DFT results

## an isolated pair of neutral K and Tl atoms, lowest electronic state found, head-on collision, by centre-of-mass energy
scalar-relativistic PBE0 results
remark: not checked against measurements
distance of closest approach (at 300 eV): 0.879 Å
distance of closest approach (at 1000 eV): 0.637 Å
distance of closest approach (at 3000 eV): 0.4465 Å

## P–Hf pair (neutral atoms, isolated), lowest-energy electronic solution found, head-on encounter, energy as E_CM
scalar-relativistic MP2 results
remark: not checked against measurements; lacks spin-orbit coupling, which matters here; less sure, as one determinant describes the pair poorly
distance of closest approach (at 30 eV): 1.306 Å

## He–Fe pair (neutral atoms, isolated), lowest-energy electronic solution found, head-on encounter, energy as E_CM
scalar-relativistic r²SCAN results
remark: not checked against measurements
distance of closest approach (at 1 eV): 1.601 Å
distance of closest approach (at 3 eV): 1.286 Å
distance of closest approach (at 10 eV): 0.993 Å
distance of closest approach (at 30 eV): 0.766 Å
distance of closest approach (at 100 eV): 0.533 Å
distance of closest approach (at 300 eV): 0.3634 Å

## In–Ba pair (neutral atoms, isolated), lowest-energy electronic solution found, head-on encounter, energy as E_CM
scalar-relativistic CCSD(T) results
remark: not checked against measurements
distance of closest approach (at 1000 eV): 0.741 Å
distance of closest approach (at 3000 eV): 0.533 Å

## an isolated pair of neutral Pd and Ta atoms, lowest electronic state found, head-on collision, by centre-of-mass energy
scalar-relativistic MP2 results
remark: not checked against measurements
distance of closest approach (at 300 eV): 0.946 Å
distance of closest approach (at 1000 eV): 0.720 Å
distance of closest approach (at 3000 eV): 0.531 Å

## system of two uncharged As atoms in free space, lowest-energy electronic solution found, head-on encounter, energy as E_CM
scalar-relativistic CCSD(T) results
remark: not checked against measurements
distance of closest approach (at 1 eV): 1.673 Å
distance of closest approach (at 3 eV): 1.616 Å
distance of closest approach (at 10 eV): 1.483 Å
distance of closest approach (at 30 eV): 1.291 Å
distance of closest approach (at 100 eV): 1.031 Å
distance of closest approach (at 300 eV): 0.809 Å

## Cl–Ar pair (neutral atoms, isolated), lowest-energy electronic solution found, head-on encounter, energy as E_CM
scalar-relativistic MP2 results
remark: not checked against measurements; less sure, as one determinant describes the pair poorly
distance of closest approach (at 3000 eV): 0.2865 Å

## an isolated pair of neutral S and Cu atoms, lowest electronic state found, head-on collision, by centre-of-mass energy
scalar-relativistic MP2 results
remark: not checked against measurements
distance of closest approach (at 1 eV): 1.542 Å
distance of closest approach (at 3 eV): 1.475 Å
distance of closest approach (at 10 eV): 1.332 Å
distance of closest approach (at 30 eV): 1.134 Å
distance of closest approach (at 100 eV): 0.886 Å
distance of closest approach (at 300 eV): 0.687 Å

## an isolated pair of neutral N and W atoms, lowest electronic state found, head-on collision, by centre-of-mass energy
scalar-relativistic r²SCAN results
remark: not checked against measurements
distance of closest approach (at 300 eV): 0.660 Å
distance of closest approach (at 1000 eV): 0.4591 Å
distance of closest approach (at 3000 eV): 0.3095 Å

## an isolated pair of neutral Cs and Au atoms, lowest electronic state found, head-on collision, by centre-of-mass energy
scalar-relativistic ωB97M-V results
remark: not checked against measurements
distance of closest approach (at 1 eV): 2.152 Å
distance of closest approach (at 3 eV): 2.030 Å
distance of closest approach (at 10 eV): 1.813 Å
distance of closest approach (at 30 eV): 1.568 Å
distance of closest approach (at 100 eV): 1.286 Å
distance of closest approach (at 300 eV): 1.039 Å

## S–Nb pair (neutral atoms, isolated), lowest-energy electronic solution found, head-on encounter, energy as E_CM
scalar-relativistic CCSD(T) results
remark: not checked against measurements
distance of closest approach (at 1 eV): 1.644 Å
distance of closest approach (at 3 eV): 1.594 Å
distance of closest approach (at 10 eV): 1.473 Å
distance of closest approach (at 30 eV): 1.287 Å
distance of closest approach (at 100 eV): 1.028 Å
distance of closest approach (at 300 eV): 0.785 Å

## S–Ga pair (neutral atoms, isolated), lowest-energy electronic solution found, head-on encounter, energy as E_CM
scalar-relativistic MP2 results
remark: not checked against measurements
distance of closest approach (at 1 eV): 1.579 Å
distance of closest approach (at 3 eV): 1.520 Å
distance of closest approach (at 10 eV): 1.385 Å
distance of closest approach (at 30 eV): 1.188 Å
distance of closest approach (at 100 eV): 0.921 Å
distance of closest approach (at 300 eV): 0.701 Å

## Kr–Te pair (neutral atoms, isolated), lowest-energy electronic solution found, head-on encounter, energy as E_CM
scalar-relativistic Hartree-Fock results
remark: not checked against measurements
distance of closest approach (at 1000 eV): 0.691 Å
distance of closest approach (at 3000 eV): 0.4838 Å

## Cu–Ag pair (neutral atoms, isolated), lowest-energy electronic solution found, head-on encounter, energy as E_CM
scalar-relativistic LDA results
remark: not checked against measurements
distance of closest approach (at 1000 eV): 0.613 Å
distance of closest approach (at 3000 eV): 0.443 Å

## Mo–Tl pair (neutral atoms, isolated), lowest-energy electronic solution found, head-on encounter, energy as E_CM
scalar-relativistic ωB97M-V results
remark: not checked against measurements; lacks spin-orbit coupling, which matters here
distance of closest approach (at 1 eV): 2.263 Å
distance of closest approach (at 3 eV): 2.093 Å
distance of closest approach (at 10 eV): 1.827 Å
distance of closest approach (at 30 eV): 1.558 Å
distance of closest approach (at 100 eV): 1.248 Å

## Al–Sc pair (neutral atoms, isolated), lowest-energy electronic solution found, head-on encounter, energy as E_CM
scalar-relativistic MP2 results
remark: not checked against measurements
distance of closest approach (at 1000 eV): 0.4264 Å
distance of closest approach (at 3000 eV): 0.2689 Å

## Rh–Cd pair (neutral atoms, isolated), lowest-energy electronic solution found, head-on encounter, energy as E_CM
scalar-relativistic ωB97M-V results
remark: not checked against measurements
distance of closest approach (at 1000 eV): 0.702 Å
distance of closest approach (at 3000 eV): 0.505 Å

## He–Au pair (neutral atoms, isolated), lowest-energy electronic solution found, head-on encounter, energy as E_CM
scalar-relativistic Hartree-Fock results
remark: not checked against measurements
distance of closest approach (at 1000 eV): 0.3054 Å
distance of closest approach (at 3000 eV): 0.1863 Å

## Fe–Hf pair (neutral atoms, isolated), lowest-energy electronic solution found, head-on encounter, energy as E_CM
scalar-relativistic r²SCAN results
remark: not checked against measurements; lacks spin-orbit coupling, which matters here
distance of closest approach (at 1 eV): 1.559 Å
distance of closest approach (at 3 eV): 1.505 Å
distance of closest approach (at 10 eV): 1.389 Å
distance of closest approach (at 30 eV): 1.236 Å
distance of closest approach (at 100 eV): 1.029 Å

## system of two uncharged N atoms in free space, lowest-energy electronic solution found, head-on encounter, energy as E_CM
scalar-relativistic ωB97M-V results
remark: not checked against measurements
distance of closest approach (at 1000 eV): 0.2187 Å
distance of closest approach (at 3000 eV): 0.119 Å

## an isolated pair of neutral Sr and Hg atoms, lowest electronic state found, head-on collision, by centre-of-mass energy
scalar-relativistic Hartree-Fock results
remark: not checked against measurements
distance of closest approach (at 1000 eV): 0.725 Å
distance of closest approach (at 3000 eV): 0.527 Å

## Br–Tl pair (neutral atoms, isolated), lowest-energy electronic solution found, head-on encounter, energy as E_CM
scalar-relativistic PBE0 results
remark: not checked against measurements; lacks spin-orbit coupling, which matters here
distance of closest approach (at 1 eV): 1.942 Å
distance of closest approach (at 3 eV): 1.868 Å
distance of closest approach (at 10 eV): 1.703 Å
distance of closest approach (at 30 eV): 1.480 Å
distance of closest approach (at 100 eV): 1.201 Å

## Au–Hg pair (neutral atoms, isolated), lowest-energy electronic solution found, head-on encounter, energy as E_CM
scalar-relativistic CCSD(T) results
remark: not checked against measurements
distance of closest approach (at 1 eV): 2.190 Å
distance of closest approach (at 3 eV): 2.047 Å
distance of closest approach (at 10 eV): 1.831 Å
distance of closest approach (at 30 eV): 1.597 Å
distance of closest approach (at 100 eV): 1.315 Å
distance of closest approach (at 300 eV): 1.055 Å

## system of two uncharged Rb atoms in free space, lowest-energy electronic solution found, head-on encounter, energy as E_CM
scalar-relativistic LDA results
remark: not checked against measurements
distance of closest approach (at 1 eV): 2.538 Å
distance of closest approach (at 3 eV): 2.239 Å
distance of closest approach (at 10 eV): 1.884 Å
distance of closest approach (at 30 eV): 1.550 Å
distance of closest approach (at 100 eV): 1.188 Å
distance of closest approach (at 300 eV): 0.889 Å

## O–Rh pair (neutral atoms, isolated), lowest-energy electronic solution found, head-on encounter, energy as E_CM
scalar-relativistic MP2 results
remark: not checked against measurements
distance of closest approach (at 1000 eV): 0.4463 Å

## C–Rb pair (neutral atoms, isolated), lowest-energy electronic solution found, head-on encounter, energy as E_CM
scalar-relativistic r²SCAN results
remark: not checked against measurements
distance of closest approach (at 1 eV): 1.799 Å
distance of closest approach (at 3 eV): 1.594 Å
distance of closest approach (at 10 eV): 1.324 Å
distance of closest approach (at 30 eV): 1.083 Å
distance of closest approach (at 100 eV): 0.832 Å
distance of closest approach (at 300 eV): 0.598 Å

## Na–Ca pair (neutral atoms, isolated), lowest-energy electronic solution found, head-on encounter, energy as E_CM
scalar-relativistic CCSD(T) results
remark: not checked against measurements
distance of closest approach (at 1 eV): 2.515 Å
distance of closest approach (at 3 eV): 2.049 Å
distance of closest approach (at 10 eV): 1.541 Å
distance of closest approach (at 30 eV): 1.214 Å
distance of closest approach (at 100 eV): 0.865 Å
distance of closest approach (at 300 eV): 0.610 Å

## Ca–Cu pair (neutral atoms, isolated), lowest-energy electronic solution found, head-on encounter, energy as E_CM
scalar-relativistic MP2 results
remark: not checked against measurements
distance of closest approach (at 1000 eV): 0.512 Å
distance of closest approach (at 3000 eV): 0.3438 Å

## Al–Ti pair (neutral atoms, isolated), lowest-energy electronic solution found, head-on encounter, energy as E_CM
scalar-relativistic PBE0 results
remark: not checked against measurements
distance of closest approach (at 1 eV): 1.893 Å
distance of closest approach (at 3 eV): 1.742 Å
distance of closest approach (at 10 eV): 1.457 Å
distance of closest approach (at 30 eV): 1.193 Å
distance of closest approach (at 100 eV): 0.919 Å
distance of closest approach (at 300 eV): 0.649 Å

## P–Pt pair (neutral atoms, isolated), lowest-energy electronic solution found, head-on encounter, energy as E_CM
scalar-relativistic Hartree-Fock results
remark: not checked against measurements
distance of closest approach (at 300 eV): 0.823 Å
distance of closest approach (at 1000 eV): 0.585 Å
distance of closest approach (at 3000 eV): 0.4106 Å

## Cl–Au pair (neutral atoms, isolated), lowest-energy electronic solution found, head-on encounter, energy as E_CM
scalar-relativistic CCSD(T) results
remark: not checked against measurements
distance of closest approach (at 1 eV): 1.744 Å
distance of closest approach (at 3 eV): 1.674 Å
distance of closest approach (at 10 eV): 1.526 Å
distance of closest approach (at 30 eV): 1.326 Å
distance of closest approach (at 100 eV): 1.070 Å
distance of closest approach (at 300 eV): 0.843 Å

## an isolated pair of neutral He and Mo atoms, lowest electronic state found, head-on collision, by centre-of-mass energy
scalar-relativistic Hartree-Fock results
remark: not checked against measurements
distance of closest approach (at 1 eV): 1.887 Å
distance of closest approach (at 3 eV): 1.521 Å
distance of closest approach (at 10 eV): 1.199 Å
distance of closest approach (at 30 eV): 0.918 Å
distance of closest approach (at 100 eV): 0.643 Å
distance of closest approach (at 300 eV): 0.4448 Å